Calculated properties

Task: estimate the r²SCAN+rVV10 result for trigonal H2 O6 P2 Th1 in P3̄m1, No. 164.
Answer: mean Bader charge (Th) 2.97 e, mean Bader charge (H) -0.58 e, mean Bader charge (P) 3.68 e and mean Bader charge (O) -1.53 e

Task: estimate the r2SCAN meta-GGA result for orthorhombic Pd3 Pt1 Y4 in Pmm2, No. 25.
Answer: mean Bader charge (Y) 1.68 e, mean Bader charge (Pd) -1.59 e and mean Bader charge (Pt) -1.93 e

Q: What does r²SCAN+rVV10 give for CsYMnS3 in Cmcm?
A: The mean Bader charge (Cs) is 0.82 e, the mean Bader charge (Y) is 2.01 e, the mean Bader charge (Mn) is 1.12 e and the mean Bader charge (S) is -1.32 e.

Task: estimate the r2SCAN meta-GGA result for rhombohedral Au5 Sr1 in R32, No. 155.
Answer: mean Bader charge (Sr) 1.47 e and mean Bader charge (Au) -0.29 e

Q: What does r2SCAN meta-GGA give for TaNi4Al3 in R-3m?
A: The mean Bader charge (Ta) is 1.16 e, the mean Bader charge (Ni) is -1.60 e and the mean Bader charge (Al) is 1.75 e.

Q: What does r²SCAN+U give for HoMnO3 in P63cm?
A: The mean Bader charge (Ho) is 2.20 e, the mean Bader charge (Mn) is 1.79 e and the mean Bader charge (O) is -1.33 e.

Q: What does r2SCAN meta-GGA give for hexagonal Ca2 Ga3 Ir1 in P6₃/mmc, No. 194?
A: The mean Bader charge (Ca) is 1.32 e, the mean Bader charge (Ir) is -1.65 e and the mean Bader charge (Ga) is -0.33 e.

Q: What does r²SCAN+rVV10 give for monoclinic calcium diantimonide (CaSb₂) in P2₁/m, No. 11?
A: The mean Bader charge (Ca) is 1.39 e and the mean Bader charge (Sb) is -0.70 e.

Q: What does r²SCAN+rVV10 give for C14H17BrCl2N2S in P-1?
A: The mean Bader charge (C) is 0.10 e, the mean Bader charge (H) is 0.12 e, the mean Bader charge (N) is -1.32 e, the mean Bader charge (S) is 0.37 e, the mean Bader charge (Br) is -0.75 e and the mean Bader charge (Cl) is -0.25 e.

Task: estimate the r2SCAN meta-GGA result for tetragonal Cu1 La2 Ni4 P3 in P4̄m2, No. 115.
Answer: mean Bader charge (La) 1.55 e, mean Bader charge (Ni) -0.10 e, mean Bader charge (Cu) -0.09 e and mean Bader charge (P) -0.87 e

Task: estimate the r²SCAN+rVV10 result for Ba3LaSe4 in Cmmm.
Answer: mean Bader charge (Ba) 1.36 e, mean Bader charge (La) 1.75 e and mean Bader charge (Se) -1.45 e

Task: estimate the r²SCAN+rVV10 result for triclinic C₁₀H₁₄ClMnN₅O₅ in P1̄, No. 2.
Answer: mean Bader charge (Mn) 1.57 e, mean Bader charge (C) 0.17 e, mean Bader charge (O) -1.04 e, mean Bader charge (N) -0.46 e, mean Bader charge (H) 0.35 e and mean Bader charge (Cl) -0.75 e

Task: estimate the r2SCAN meta-GGA result for orthorhombic Au1 Sb2 Sc5 in Pbam, No. 55.
Answer: mean Bader charge (Sc) 1.40 e, mean Bader charge (Au) -2.69 e and mean Bader charge (Sb) -2.15 e

Q: What does r2SCAN meta-GGA give for monoclinic Ba1 F1 S1 in C2/m, No. 12?
A: The mean Bader charge (Ba) is 1.61 e, the mean Bader charge (S) is -0.76 e and the mean Bader charge (F) is -0.85 e.

Q: What does r²SCAN+rVV10 give for monoclinic Cs1 Eu1 P1 Se4 in P2₁/m, No. 11?
A: The mean Bader charge (Cs) is 0.81 e, the mean Bader charge (Eu) is 1.50 e, the mean Bader charge (P) is 0.52 e and the mean Bader charge (Se) is -0.71 e.

Q: What does r²SCAN+U give for Sr4Ti3MoO12 in C2/m?
A: The mean Bader charge (Sr) is 1.63 e, the mean Bader charge (Ti) is 2.37 e, the mean Bader charge (Mo) is 2.38 e and the mean Bader charge (O) is -1.34 e.

Task: estimate the r2SCAN meta-GGA result for orthorhombic Ba3 Pd1 in Pnma, No. 62.
Answer: mean Bader charge (Ba) 0.63 e and mean Bader charge (Pd) -1.88 e

Q: What does r2SCAN meta-GGA give for tetragonal Si4 Zn4 Zr5 in I4/m, No. 87?
A: The mean Bader charge (Zr) is 1.25 e, the mean Bader charge (Zn) is -0.13 e and the mean Bader charge (Si) is -1.43 e.

Q: What does r²SCAN+rVV10 give for CaAcAsTe in R3m?
A: The mean Bader charge (Ca) is 1.47 e, the mean Bader charge (Ac) is 1.84 e, the mean Bader charge (As) is -1.89 e and the mean Bader charge (Te) is -1.42 e.

Q: What does r²SCAN+U+rVV10 give for Cu2GaCl6 in C2/m?
A: The mean Bader charge (Cu) is 0.81 e, the mean Bader charge (Ga) is 1.65 e and the mean Bader charge (Cl) is -0.54 e.

Q: What does r²SCAN+rVV10 give for AgTiF6 in C2/m?
A: The mean Bader charge (Ag) is 1.38 e, the mean Bader charge (Ti) is 2.55 e and the mean Bader charge (F) is -0.65 e.

Task: estimate the r²SCAN+rVV10 result for monoclinic ordered Cd₀.₅Zn₀.₅Te in Cm, No. 8.
Answer: mean Bader charge (Cd) 0.59 e, mean Bader charge (Zn) 0.62 e and mean Bader charge (Te) -0.61 e

Task: estimate the r2SCAN meta-GGA result for triclinic Ag3 Li3 P2 S8 in P1, No. 1.
Answer: mean Bader charge (Li) 0.89 e, mean Bader charge (Ag) 0.46 e, mean Bader charge (P) 1.56 e and mean Bader charge (S) -0.89 e

Task: estimate the r2SCAN meta-GGA result for tetragonal H1 Mg2 N1 in I4₁/amd, No. 141.
Answer: mean Bader charge (Mg) 1.68 e, mean Bader charge (N) -2.47 e and mean Bader charge (H) -0.90 e